| crystal | symmetry | case | theory | remark | ΔEb for electron capture, q = 0 (classical, from potential energy curves along the configuration coordinate) [eV] | Marcus electron-capture barrier, q = 0 [eV] | Marcus barrier for valence-band hole capture by the -1 charge state [eV] |
|---|---|---|---|---|---|---|---|
| diamond cubic Si | Fd-3m | pair made of a substitutional As atom and a substitutional C atom, total magnetic moment 1 μB for q = 0 and 0 μB for q = -1 | HSE06 | the pair isn't bound at some charges; such barriers missed their lab check, and real ones can be far lower | 0.01 | 0.01 | 1.00 |